DFT results

C15H10BF2NO (space group P-1) by r²SCAN+rVV10 -> stiffness coefficient c45 -1.3 GPa, stiffness coefficient c46 -2.3 GPa, stiffness coefficient c56 1.7 GPa
RbSr(CO3)F (space group P-6m2) by r2SCAN -> stiffness coefficient c11 91.7 GPa, stiffness coefficient c12 34.2 GPa, stiffness coefficient c13 23.4 GPa, stiffness coefficient c33 100 GPa, stiffness coefficient c44 16.7 GPa
MgHg2Se2S (space group Cmc21) by r²SCAN+rVV10 -> stiffness coefficient c44 12.1 GPa, stiffness coefficient c55 11.3 GPa, stiffness coefficient c66 13.5 GPa
Y6PtSe2S3 (space group C2/m) by r2SCAN -> stiffness coefficient c44 74.9 GPa, stiffness coefficient c55 37.2 GPa, stiffness coefficient c66 38.1 GPa, stiffness coefficient c15 14.9 GPa, stiffness coefficient c25 -13.4 GPa, stiffness coefficient c35 -7.1 GPa
LaFeIrO6 (space group P312) by r²SCAN+U -> stiffness coefficient c11 236 GPa, stiffness coefficient c12 129 GPa, stiffness coefficient c13 101 GPa, stiffness coefficient c33 161 GPa, stiffness coefficient c44 53.3 GPa, stiffness coefficient c15 -21.3 GPa
La4IrAu (space group P21/m) by r2SCAN -> stiffness coefficient c46 -4.3 GPa
YAuAl3 (space group I4mm) by r2SCAN -> stiffness coefficient c11 142 GPa, stiffness coefficient c12 60.6 GPa, stiffness coefficient c13 87.1 GPa, stiffness coefficient c33 142 GPa, stiffness coefficient c44 56.1 GPa, stiffness coefficient c66 59.2 GPa
Y3Tl5 (space group Cmcm) by r2SCAN -> stiffness coefficient c44 18.5 GPa, stiffness coefficient c55 22.3 GPa, stiffness coefficient c66 31.4 GPa
Ca4PdPt2 (space group R-3m) by r2SCAN -> stiffness coefficient c11 90.0 GPa, stiffness coefficient c12 41.4 GPa, stiffness coefficient c13 41.0 GPa, stiffness coefficient c33 84.3 GPa, stiffness coefficient c44 30.7 GPa, stiffness coefficient c14 5.6 GPa
AgPtF6 (space group P-1) by r2SCAN -> stiffness coefficient c44 21.3 GPa, stiffness coefficient c55 17.6 GPa, stiffness coefficient c66 13.0 GPa, stiffness coefficient c14 8.5 GPa, stiffness coefficient c15 -6.0 GPa, stiffness coefficient c16 1.2 GPa
CaCr4C4 (space group I4/m) by r2SCAN -> stiffness coefficient c16 -8.1 GPa
Sr2PtGa2 (space group C2/m) by r2SCAN -> stiffness coefficient c11 60.2 GPa, stiffness coefficient c12 37.4 GPa, stiffness coefficient c13 34.8 GPa, stiffness coefficient c22 68.9 GPa, stiffness coefficient c23 40.5 GPa, stiffness coefficient c33 78.0 GPa